1. low-density a-InGaZnO4 model with ρ = 5.24 g·cm⁻³, O atom (bonded to 2 In and 1 Ga; 3.86 Å from the defect) at an O vacancy (charge +2; the missing O was bonded to 1 In and 3 Zn; nearest metals In at 2.2 Å, Zn at 2.3 Å, Zn at 2.4 Å, Zn at 2.5 Å and Ga at 3.6 Å): DFT-r2SCAN (remark: such values missed their lab check; a learned potential made the glass; includes a lasting rearrangement of the glass) quadrupole coupling C_Q of ¹⁷O 5.47 MHz, field-gradient asymmetry η 0.48